DFT results

Task: estimate the DFT-HSE06 result for O_i near the a-SiO2/a-InGaZnO4 interface (3.7 Å deep in the amorphous InGaZnO4 measured from interface #1, number of bonds: 1 to O for charge +2 e, 2 to Ga and 1 to In for charge -2 e) (remark: one site in one model; a metastable level; the glass itself may hold the carrier; includes a wider rearrangement of the stack; not converged with the cell's size; its depth differs with its charge; this method missed its lab check; includes rebonding).
Answer: vertical CTL (-1 → -2) referenced to the VBM of a-InGaZnO4 3.55 eV, relaxation energy after the vertical transition from charge -1 to -2 1.86 eV, vertical CTL (-2 → -1) referenced to the VBM of a-InGaZnO4 0.19 eV, relaxation energy after the vertical transition from charge -2 to -1 1.50 eV and mass-weighted displacement ΔQ between charge states -1 and -2 9.2 amu^½ Å